Calculated properties

At the ωB97M-V//ωB97X-D3(BJ) level, gaseous ReF5 shows a ground-state multiplicity of 3. At the DFT-r2SCAN level, an O atom (neighbours Ga at 1.90 Å (which has 3 O), In at 2.14 Å (5 O), In at 2.14 Å (5 O); 2.89 Å from the defect) at interstitial H (charge -1; as H on metal; nearest metals Ga at 1.6 Å, In at 2.5 Å, Zn at 3.3 Å, Zn at 3.3 Å and In at 3.3 Å) in amorphous 2:2:1 indium-gallium-zinc oxide (remark: such values missed their lab check; a learned potential made the glass; usually not the lowest form at this charge) shows a ¹⁷O quadrupolar coupling constant C_Q of 5.24 MHz and an asymmetry η_Q of the quadrupole coupling tensor of 0.52. At the RPBE//rev-vdW-DF2 level, the dissociation of CH2* into CH* and H* on Si-terminated hexagonal MoSi2(10-11) (remark: not checked against measurements) shows a reaction energy relative to isolated adsorbed species, without coadsorbate interactions of 0.36 eV. According to RPBE//rev-vdW-DF2, CHCHCHC* → CHCHC* + CH* on Ru(0001) precovered with 11.8 O atoms/nm² (A = 1.02 nm²) (remark: not checked against measurements; the layer rearranges into a higher form than its reference, and a lower one may exist) has a reaction energy relative to isolated adsorbed species, without coadsorbate interactions of 0.22 eV. According to HSE06+rVV10 on r2SCAN+rVV10 geometries, Au single atom + V_Se(top) + V_Se(bottom), same column, in free-standing 1H-MoSe2 monolayer (remark: the same calculation in r2SCAN+rVV10 missed its lab check) has a binding strength at the deepest site, measured from the isolated atom (positive if bound) of 3.18 eV, an energy at the top of the pass-through barrier, relative to the atom far from the sheet of -0.97 eV, a ΔE at the most stable site, relative to an adatom on the defect-free sheet of -2.30 eV and a relative energy of the pass-through transition state (zero: adatom on pristine sheet) of -0.08 eV. According to r2SCAN+rVV10, a surface N atom (bonded to H and Si, and to O of the adsorbate; 0.6 Å below the adsorbate-free surface's top heavy atom) beside adsorbed atomic O on amorphous Si3N4 surface with 4.3 NH2 and 4.3 NH groups per nm² (adsorption density 0.86 nm⁻²) (remark: one small patch, and a learned potential made the glass; the surface is metastable, as it has a lower form; a bond of the surface opens) has a N–H bond length of 1.02 angstrom, a N–Si bond length of 1.76 angstrom and a surface–adsorbate N–O bond length of 1.48 angstrom. At the r2SCAN + Boltzmann transport level, fcc Ir(111) under a monolayer of hexagonal BN (102 Å² surface cell) (remark: this method missed its lab check) shows a 1 - p (0 for a specular surface) of 0.511 and a dρ/d(1/t) per surface in the thick-film limit of 3.00 μΩ cm nm. At the B2GP-PLYP-D3(BJ)//ωB97X-D3(BJ) level, gaseous CHCl2I (name: dichloroiodomethane) shows a vertical ionization potential of 9.79 eV and a first adiabatic ionization energy of 9.72 eV. According to rev-vdW-DF2, CCHCHCCCO on the (211) surface of iridium has a net charge of the adsorbed species by Bader analysis of -0.79 e, a ΔΦ upon adsorption (1 adsorbate per 1.09 nm²) of -0.20 eV and a wavenumber of the stiffest harmonic adsorbate mode of 3061 cm-1. According to PBE0-D3(BJ)//ωB97X-D3(BJ), the gas-phase dipolar dissociation e⁻ + W(CO)5(OH2) → W(CO)4(OH2)⁻ + CO⁺ + e⁻ (remark: not checked against measurements) has an E_th (thermochemical, 0 K) of 14.39 eV. At the DFT-r2SCAN level, an H atom (of a hydroxyl; nearest O at 0.966 and 2.43 Å; its O has Zn at 1.96 Å (which has 4 O), Zn at 2.10 Å (4 O), Zn at 2.20 Å (5 O)) at interstitial H (charge -1; as a hydroxyl; nearest metals Zn at 2.5 Å, Zn at 2.5 Å, Zn at 2.7 Å, Zn at 3.2 Å and Zn at 3.6 Å) in low-density amorphous InGaZnO4 (5.53 g/cm³) (remark: such values missed their lab check, which had only other elements; a learned potential made the glass; it may ionize in a larger cell; metals trap two of the electrons, and in HSE06 such forms are almost never as stable as charge +1; includes a lasting rearrangement of the glass) shows a ²H quadrupolar coupling constant (C_Q) of 0.304 MHz and an asymmetry η_Q of the quadrupole coupling tensor of 0.01. At the B2GP-PLYP-D3(BJ)//ωB97X-D3(BJ) level, the gas-phase ion-pair formation e⁻ + GaMe3(NCMe) → GaMe2(NCMe)⁺ + CH3⁻ + e⁻ (NCMe: acetonitrile) (remark: not checked against measurements) shows an E_th (thermochemical, 0 K) of 7.94 eV. According to r2SCAN+rVV10, the reaction O-H* + RuO4 → O-RuO3(OH)* at a full inhibitor layer of butylphosphonic acid (bound by BuPO3H2 + OH* → PC4H10O3* + H2O; 3.4 per nm²) on amorphous SiO2 with 4.1 OH per nm² (1.45 nm² cell) (remark: one patch of a glass that a learned potential made; the slab has a lower form) has a transition-state H-O distance of the reacting pairs, shorter of the two of 1.01 angstrom, a larger reactive H-O separation at the transition state of 1.60 angstrom and a Ru–O distance of the forming or breaking bond in the activated complex of 2.40 angstrom. According to DFT-HSE06, wurtzite-phase Al0.67Sc0.33N in which phosphorus occupies 4.17% of the anion positions (unstressed single-domain crystal, disorder represented by a single Al32Sc16P2N46 quasirandom cell) (remark: not checked against measurements) has a C11 of 303 GPa, a C12 of 146 GPa, a C13 of 120 GPa, a C33 of 232 GPa and a C44 of 96 GPa. According to scalar-relativistic CCSD(T), a two-atom system of uncharged H and Sc in free space (lowest electronic state found, unrestricted calculation) (remark: unlike r2SCAN's) has a net unpaired electron count at an internuclear distance of 0.05 Å of 2, a net unpaired electron count at an internuclear distance of 0.07 Å of 2, a net unpaired electron count at an internuclear distance of 0.1 Å of 2, a net unpaired electron count at an internuclear distance of 0.125 Å of 2, a net unpaired electron count at an internuclear distance of 0.2 Å of 0.00 and a net unpaired electron count at an internuclear distance of 0.25 Å of 0.00. According to rev-vdW-DF2, NbAl3 (213) (I4/mmm, no. 139) (outer planes as cut: Al/Al/Nb/Al at depths of 0.0/0.4/0.7/1.1 Å, axes: 3.8 × 3.8 × 8.6 Å) (remark: not checked against measurements) has an E_vac − E_F of 4.30 eV. According to optB88-vdW//r2SCAN+rVV10, the reaction O-H* + AlMe2(OiPr) → O-AlMe(OiPr)* + CH4 (AlMe2(OiPr) = isopropoxodimethylaluminium) at a full inhibitor layer of aniline (bound by aniline + OH* → C6H6N* + H2O; 4.5 per nm²), less one molecule per cell, on amorphous Al2O3 with 7.2 OH per nm² (1.11 nm² cell) (remark: not checked against measurements; one patch of a glass that a learned potential made; other bonds change too; the slab has a lower form) has a reaction energy from the separated reactants to the adsorbed products of -1.36 eV and a net reaction energy with reactants and products at infinite separation of -2.39 eV. According to HISS, near-interface Ti_Hf in an a-HfO2/a-SiO2 stack (0.4 Å into the amorphous HfO2 from interface 2, at a site bonded to 7 O, Fermi level at the VBM of amorphous HfO2, against hcp Ti and hcp Hf) (remark: one site in one model; not converged with the cell's size; a hybrid's energy for a metal is a doubtful reference; not checked against measurements) has an E_f (q = -1) of 4.98 eV. According to ωB97X-D3(BJ), gaseous TaCl4(O2CH)⁺ (doublet, cation of: tetrachloro(formato)tantalum) has a smallest ∠(Cl–Ta–O) of 83 °, a widest angle at tantalum between Ta–Cl and Ta–O bonds of 154 ° and an oxygen–tantalum–oxygen angle of 61 °. According to DFT-HSE06, wurtzite GaN with 8.33% Be and 8.33% Ge on the cation sublattice (0 GPa, Ga40Be4Ge4N48 quasirandom supercell, single configuration) (remark: not checked against measurements) has a longitudinal sound velocity v_33^D of 8.19 km s⁻¹. According to rev-vdW-DF2, the surface reaction MoH(CO)_ads → Mo(CO)_ads + H_ads on single-crystal Mo(110) (remark: this method missed its lab check) has a barrier height from the adsorbed reactant to the transition state of 0.45 eV. At the HSE06 (partly with r2SCAN force constants) + T-matrix level, B-site Cr (Cr_B) in BN (F-43m, no. 216) (charge state +1, 2 unpaired electrons) (remark: not checked against measurements; the defect's scattering is probably a little low; a weak resonance can come from the cell's size; leaves out scattering by the defect's spin or reorientation; from a small supercell, whose images affect the defect strongly) shows a phonon frequency at the scattering resonance of 7.0 THz. At the DFT-HSE06 level, Ga-site Hf (Hf_Ga) in beta-Ga2O3 (C2/m, no. 12) (charge state +1, on the octahedral gallium site) shows a separation between the hafnium atom and each of its 2 nearest oxygen atoms of 2.01 angstrom, a Hf–O bond-stretching stiffness for each of the 2 O atoms closest to Hf of 11.4 eV/Å², an interatomic distance r(Hf–O) to the 3rd closest O atom of 2.02 angstrom, a Hf–O stretching force constant for the 3rd nearest O atom of 10.0 eV/Å², an interatomic distance r(Hf–O) to the 4th closest O atom of 2.10 angstrom and a bond-stretching force constant k between Hf and its 4th closest O atom of 6.3 eV/Å². At the ωB97X-D3(BJ) level, gaseous FeCp2 (name: bis(cyclopentadienyl)iron) shows a Hirshfeld charge of the iron atom of 0.07 e and a sum of Hirshfeld atomic charges over each C5H5 ligand of -0.03 e. According to r2SCAN+rVV10//rev-vdW-DF2, the elementary step *BCl → *B + *Cl on Ni(111) (remark: not checked against measurements) has a reaction energy relative to isolated adsorbed species, without coadsorbate interactions of 0.20 eV. According to DFT-PBEsol, polar o-ZrO2 co-doped on the cation sublattice with Al (9.38%) and V (9.38%) (0 GPa, Zr26Al3V3O64 quasirandom supercell, single configuration, single domain, 1-axis on the long axis, 3-axis on the polarization vector as defined from cubic fluorite) (remark: not checked against measurements; uncertain, as one strain is very soft; functionals disagree widely) has a piezo coefficient d33 of 2.1 pm/V. At the HSE06 on r2SCAN geometries level, an O atom (neighbours Ga at 1.84 Å (which has 3 O), Zn at 2.00 Å (4 O), Zn at 2.03 Å (4 O), Zn at 2.20 Å (4 O); 2.6 Å from the defect) at an O vacancy (charge +1; the missing O was bonded to 1 In, 1 Ga and 2 Zn; nearest metals Ga at 1.7 Å, Zn at 2.3 Å, In at 2.4 Å, Zn at 2.5 Å and Zn at 3.3 Å) in amorphous 4:1:1 indium-gallium-zinc oxide (remark: a learned potential made the glass; it may ionize in a larger cell; this form is never the stable one in HSE06) shows a s contribution to the local spin moment in the PAW sphere of 0.006 electrons and an atomic p spin population (PAW sphere) of 0.045 electrons. According to LAK on r2SCAN geometries, a Ga atom (bonded to 4 O; 3.21 Å from the defect) at an O vacancy (charge 0; the missing O was bonded to 2 In and 1 Zn; nearest metals In at 1.3 Å, In at 2.2 Å, Zn at 2.8 Å, Ga at 3.2 Å and In at 3.5 Å) in amorphous 3:1:1 indium-gallium-zinc oxide (remark: such values missed their lab check; a learned potential made the glass; includes a lasting rearrangement of the glass) has a nuclear quadrupole coupling constant C_Q of ⁷¹Ga of -15.3 MHz. According to rev-vdW-DF2, Al(C2H5)* → Al* + C2H5* on the Al/Ir-terminated IrAl(110) surface (remark: this method missed its lab check; a much lower path may exist) has a barrier height from the adsorbed reactant to the transition state of 1.51 eV. According to ωB97X-D3(BJ), the product complex of the gas-phase reaction SiCl3(CH2CH2CH3) + Si(OH)3(Si(OH)3) → Si(OH)3(SiCl2(CH2CH2CH3)) + SiCl(OH)3 (singlet; second reactant: a molecular model of an oxygen vacancy, which is an Si-Si bond; surface modeled: silica) has a d(Si–Cl) for the bond broken by the reaction of 4.40 angstrom, a silicon-chlorine bond order from Mayer analysis for the bond that the reaction breaks of 0.00, a Si–Si distance (breaking bond) of 4.12 angstrom, a Mayer bond order of the breaking Si–Si bond of 0.00, an interatomic distance for the Si-Si bond made in the reaction of 2.33 angstrom and a Si–Si Mayer bond order (bond formed in the reaction) of 0.88. At the transition-state theory on HSE06-D3(BJ)//r2SCAN+rVV10 level, the etch step (*Si)GeH3 + H2O(g) → *SiH + GeH3(OH)(g) (H2O breaking the last Ge-Si back bond) on Si(111), with one H on each top Si atom (1.15 nm² cell) (remark: r2SCAN+rVV10 missed its lab check on barriers) shows a log₁₀[r(1 Torr, 25 °C)/s⁻¹] for reaction from the gas phase (r per free site) of -27.0, a log₁₀[r(1 Torr, 250 °C)/s⁻¹] for reaction from the gas phase (r per free site) of -14.5, a log₁₀[r(1 Torr, 600 °C)/s⁻¹] for reaction from the gas phase (r per free site) of -7.8 and a log10 of the elementary-step rate constant in s⁻¹ from the adsorbed state at T = 25 °C of -21.0. According to LDA on r2SCAN+rVV10 geometries, an isolated slab with 5 metal-atom layers built from bulk ferroelectric Pca21 Hf0.5Zr0.5O2 in the (111) orientation (polar axis along c, alternating Hf and Zr planes, 2 H2O adsorbed per 45 Å² surface cell on each side) (remark: not checked against measurements) has a bulk energy of the parent phase with respect to monoclinic P21/c bulk of 43.3 meV per cation.